Calculated properties

We ran RPBE on rescaled r2SCAN geometries on interstitial B in MoN (space group Pnma) (B takes a site of N and pushes that atom out, under 1 bar each of B2H6 and H2, if no compound forms) (remark: not checked against measurements; the defect's cell may have distorted, which slightly raises its energy) and found that its log10 of the solubility in B atoms per host atom (100 °C) is -36.8, its log10 of the solubility in B atoms per host atom (400 °C) is -18.1 and its log10 of the solubility in B atoms per host atom (800 °C) is -9.4.

When one boron atom captured by a single vacancy in cubic Ta (space group Im3̄m) (vacancies in thermal equilibrium, B₂H₆ and H₂ partial pressures of 1 bar each, neglecting compound formation) is calculated with DFT (r2SCAN) (remark: not checked against measurements), the log10 of the solubility in B atoms per host atom (100 °C) is -16.4 and the log10 of the solubility in B atoms per host atom (400 °C) is -5.9.

We ran RPBE on one boron atom captured by a single vacancy in cubic Ni (space group Fm3̄m) (ferromagnetic state, vacancies in thermal equilibrium, B₂H₆ and H₂ partial pressures both 1 bar, provided no compound forms) (remark: not checked against measurements) and found that its log10 of the solubility in B atoms per host atom (100 °C) is -2.6.

We ran r2SCAN+rVV10 on rescaled r2SCAN geometries on interstitial B in VSi2 (space group P6222) (under 1 bar each of B2H6 and H2, if no compound forms) (remark: not checked against measurements) and found that its log10 of the solubility in B atoms per host atom (100 °C) is -11.3 and its log10 of the solubility in B atoms per host atom (400 °C) is -4.3.